Calculated properties

Task: estimate the r²SCAN result for a neutral Ni-on-Pt antisite in Fe2PtPdNi8 [P4/mmm] (48-atom cell).
Answer: mean outward shift of the defect site's first shell of neighbours -0.043 Å and largest shift of a host atom 0.074 Å

Q: What does r²SCAN give for neutral antisite arsenic on the aluminum sublattice in Al₂AsBi [I4̄2d] (32-atom cell)?
A: The mean outward shift of the defect site's first shell of neighbours is 0.131 Å and the largest shift of a host atom is 0.270 Å.

Task: estimate the r²SCAN result for a neutral missing aluminum atom in indium gallium aluminum nitride (InGaAlN₃) [P3m1] (24-atom cell).
Answer: mean outward shift of the defect site's first shell of neighbours 0.294 Å and largest shift of a host atom 0.296 Å

Task: estimate the r²SCAN result for a neutral missing magnesium atom (next to 2 Ba, 9 Mg and 1 Zn) in Ba-Mg-Zn compound BaMg₁₁Zn [P1̄] (26-atom cell).
Answer: mean outward shift of the defect site's first shell of neighbours 0.000 Å and largest shift of a host atom 0.142 Å

Q: What does r²SCAN give for neutral antisite cobalt on the yttrium sublattice in yttrium cobalt fluoride (YCoF₅) [C2/c] (28-atom cell)?
A: The mean outward shift of the defect site's first shell of neighbours is -0.019 Å and the largest shift of a host atom is 0.180 Å.

Task: estimate the r²SCAN result for a neutral missing silicon atom in magnesium rhodium silicide (MgRhSi₂) [Cmcm] (32-atom cell).
Answer: mean outward shift of the defect site's first shell of neighbours -0.035 Å and largest shift of a host atom 0.362 Å

Task: estimate the r²SCAN result for neutral antisite arsenic on the phosphorus sublattice in In₄PAsSb₂ [P4̄m2] (32-atom cell).
Answer: mean outward shift of the defect site's first shell of neighbours 0.061 Å and largest shift of a host atom 0.061 Å

Task: estimate the r²SCAN result for neutral antisite copper on the platinum sublattice (site 3 of 3) in Pt-Cu compound Pt₅Cu₇ [C2/m] (36-atom cell).
Answer: mean outward shift of the defect site's first shell of neighbours -0.036 Å and largest shift of a host atom 0.064 Å

Q: What does r²SCAN give for a neutral missing phosphorus atom (site 3 of 4) in In₂PAs [P3m1] (48-atom cell)?
A: The mean outward shift of the defect site's first shell of neighbours is -0.282 Å and the largest shift of a host atom is 0.637 Å.

Q: What does r²SCAN give for neutral antisite vanadium on the tungsten sublattice in V-W-Cr compound VWCr₂ [P4/mmm] (32-atom cell)?
A: The mean outward shift of the defect site's first shell of neighbours is -0.017 Å and the largest shift of a host atom is 0.019 Å.

Q: What does r²SCAN give for neutral antisite arsenic on the phosphorus sublattice (site 3 of 3) in In₆P₅As [C2] (36-atom cell)?
A: The mean outward shift of the defect site's first shell of neighbours is 0.061 Å and the largest shift of a host atom is 0.061 Å.

Q: What does r²SCAN give for a neutral Na vacancy (7-fold site) in Na2PtTe2 [Cmc21] (30-atom cell)?
A: The mean outward shift of the defect site's first shell of neighbours is -0.006 Å and the largest shift of a host atom is 0.161 Å.

Task: estimate the r²SCAN result for a neutral Pb vacancy (site 2 of 2) in MgPb3Sn2Te6 [P-1] (36-atom cell).
Answer: mean outward shift of the defect site's first shell of neighbours 0.048 Å and largest shift of a host atom 0.175 Å

Task: estimate the HSE06 result for a neutral Se vacancy in Pb5SSe2Te2 [Immm] (30-atom cell) (remark: doubtful: a reported test of magnetic order or of stability may not show what is said of it).
Answer: mean outward shift of the defect site's first shell of neighbours -0.003 Å and largest shift of a host atom 0.272 Å

Task: estimate the r²SCAN result for a neutral missing titanium atom (site 2 of 2) in copper titanium oxide (Cu₂Ti₃O₈) [C2/m] (26-atom cell) (remark: not the ground state).
Answer: mean outward shift of the defect site's first shell of neighbours 0.152 Å and largest shift of a host atom 0.292 Å

Task: estimate the PBEsol result for a neutral missing manganese atom (site 2 of 2) in Mn-Fe-Al compound Mn₄FeAl₅ [P4/mmm] (40-atom cell) (remark: doubtful).
Answer: mean outward shift of the defect site's first shell of neighbours -0.037 Å and largest shift of a host atom 0.085 Å

Task: estimate the r²SCAN result for a neutral missing silicon atom (next to 4 Mo, 1 Nb and 5 Si) in niobium tungsten molybdenum silicide (NbWMo₂Si₈) [P4/mmm] (48-atom cell).
Answer: mean outward shift of the defect site's first shell of neighbours 0.005 Å and largest shift of a host atom 0.112 Å

Q: What does r²SCAN give for neutral antisite tungsten on the molybdenum sublattice (site 2 of 3) in tantalum tungsten molybdenum phosphide (Ta₂W₂Mo₃P₇) [P3m1] (56-atom cell)?
A: The mean outward shift of the defect site's first shell of neighbours is -0.001 Å and the largest shift of a host atom is 0.005 Å.

Q: What does r²SCAN+rVV10 give for neutral antisite germanium on the antimony sublattice in Sc₂GeSb₂Te₇ [P3̄m1] (36-atom cell)?
A: The mean outward shift of the defect site's first shell of neighbours is -0.076 Å and the largest shift of a host atom is 0.110 Å.

Q: What does r²SCAN give for a neutral missing platinum atom in Ba-Pt-Bi compound BaPtBi [P6̄m2] (24-atom cell)?
A: The mean outward shift of the defect site's first shell of neighbours is -0.001 Å and the largest shift of a host atom is 0.042 Å.

Q: What does PBEsol give for neutral antisite aluminum on the scandium sublattice in Sc-Au-Al compound ScAuAl [P6̄2c] (36-atom cell)?
A: The mean outward shift of the defect site's first shell of neighbours is -0.043 Å and the largest shift of a host atom is 0.119 Å.

Task: estimate the r²SCAN result for a neutral Ir vacancy in Sc2IrPd3Si4 [P-4m2] (40-atom cell).
Answer: mean outward shift of the defect site's first shell of neighbours 0.000 Å and largest shift of a host atom 0.068 Å

Task: estimate the r²SCAN result for a neutral missing magnesium atom (site 5 of 5) in Mg-Ga-Sn compound Mg₁₄GaSn [P4/mmm] (32-atom cell).
Answer: mean outward shift of the defect site's first shell of neighbours -0.037 Å and largest shift of a host atom 0.173 Å

Q: What does r²SCAN give for a neutral Nb vacancy in TiNbO4 [Pmma] (24-atom cell)?
A: The mean outward shift of the defect site's first shell of neighbours is 0.251 Å and the largest shift of a host atom is 0.522 Å.